Ag$_{2}$Ga$_{2}$SSe$_{3}$(100) (C2), d$_{slab}$ = 10.9 Å / HISS (remark: doubtful: it includes the strain energy of another functional's geometry) / surface energy: 0.66 J/m²
IrCo4Ag3 (P3m1), (11-20) surface, 4.0 Å film / BLYP (remark: doubtful: it includes the strain energy of another functional's geometry) / surface energy: 1.24 J/m²
ZnMoO$_{4}$(110) (P2/c), d$_{slab}$ = 10.8 Å / PBEsol / surface energy: 0.61 J/m²
FeCo2Ga (Fm-3m), (110) surface, 6.0 Å film / r²SCAN / surface energy: 2.23 J/m²